{"formula": "melt-quenched amorphous InGaZnO4 (quench rate 270 K/ps)", "case": "In atom (with a share of the trapped electrons; neighbours O at 2.07, 2.20, 2.33 and 2.39 Å; nearest metal In at 2.76 Å; 3.21 Å from the defect) at interstitial H (charge -1; as a hydroxyl; nearest metals In at 2.5 Å, In at 2.5 Å, In at 2.8 Å, Zn at 2.8 Å and In at 3.0 Å)", "xc": "LAK ΔSCF on r2SCAN geometries", "remark": "not checked against measurements; a learned potential made the glass; metals trap two of the electrons, and in HSE06 such forms are almost never as stable as charge +1; without the cell's charged background, about 0.2 eV higher per unit of positive charge", "indium 3d core-level binding energy minus its mean value in the film without defects [eV]": -0.32}